{"formula": "TaGeSi", "sg": "I4mm", "xc": "PET-MAD-S 1.6 (machine-learned potential)", "volume per atom [Å^3/atom]": 15.1}
{"formula": "SnZrSe4", "sg": "I-4", "case": "+2% biaxial strain in the (001) plane", "xc": "r2SCAN", "cell parameter a [Å]": 6.142, "c [Å]": 10.66, "D_calc [g/cm^3]": 4.342, "average nearest-neighbor distance [Å]": 2.547, "minimum first-shell distance around Se [Å]": 2.546, "maximum first-shell bond length around selenium [Å]": 2.551}
{"formula": "AgBeSb (silver beryllium antimonide)", "sg": "P6₃mc", "xc": "PBEsol", "bulk modulus B [GPa]": 59}
{"formula": "MoRuSi (molybdenum ruthenium silicide)", "sg": "F4̄3m", "xc": "PBEsol", "bulk modulus B [GPa]": 230}
{"formula": "intermetallic YCr₃Fe₉", "sg": "Imm2", "xc": "PBE", "volume per atom [Å^3/atom]": 12.5}
{"formula": "Fe3Co2Mn", "sg": "P-3m1", "xc": "PBEsol", "net magnetization [μ_B/atom]": 2.07}
{"formula": "Nb₂CSi", "sg": "Pmmn", "case": "under 6 GPa pressure", "xc": "PBE", "cell parameter a [Å]": 3.087, "b-axis lattice constant [Å]": 4.730, "c [Å]": 7.568, "D_calc [g/cm^3]": 6.791, "average nearest-neighbor distance [Å]": 2.233, "minimum first-shell distance around Nb [Å]": 2.108}
{"formula": "tetragonal lead titanate", "sg": "P4mm", "xc": "GW (G0W0 from PBE)", "calculated direct band gap [eV]": 3.781}
{"formula": "Ga3AlN3Sb", "sg": "P3m1", "xc": "MACE-MPA-0 (machine-learned potential)", "remark": "doubtful: it relaxed to a cell whose proportions differ from the given one's by over 8%", "enthalpy of formation [eV/atom]": -0.28}
{"formula": "CoZrP₂ (cobalt zirconium phosphide)", "sg": "P4/nmm", "xc": "PBE", "volume per atom [Å^3/atom]": 14.4}
{"formula": "ordered RuGe₀.₂₅Si₀.₇₅", "sg": "Pm", "xc": "PBEsol", "enthalpy of formation [eV/atom]": -0.50}
{"formula": "VO₂ (vanadium dioxide)", "sg": "Pbca", "xc": "PBEsol", "maximum site-projected spin moment [μ_B]": 1.048}